Simulation summary

Ba6AsSe2Cl3 [No. 12] | r²SCAN+rVV10 | wavelength at the reflectance minimum 740 nm | reflectivity at the bottom of the spectral dip 1 %
BaRuGe3 [No. 107] | r²SCAN | wavelength at the reflectance minimum 460 nm | reflectivity at the bottom of the spectral dip 38 %
La4PNS2 [P2/m] | r²SCAN | wavelength at the reflectance minimum 670 nm | reflectivity at the bottom of the spectral dip 5 %
CaSc2Ga4 [No. 71] | r²SCAN | wavelength at the reflectance minimum 410 nm | reflectivity at the bottom of the spectral dip 39 %
ordered YMg0.5Zn1.5Ga2 [No. 115] | r²SCAN | wavelength at the reflectance minimum 480 nm | reflectivity at the bottom of the spectral dip 55 %
Ag5Zn2Al4 [No. 12] | r²SCAN | wavelength at the reflectance minimum 720 nm | reflectivity at the bottom of the spectral dip 66 %
SrLa3Pt8 [No. 160] | r²SCAN | wavelength at the reflectance minimum 490 nm | reflectivity at the bottom of the spectral dip 48 %
Ba2Zn4In3Al [P-4m2] | r²SCAN | wavelength at the reflectance minimum 490 nm | reflectivity at the bottom of the spectral dip 53 %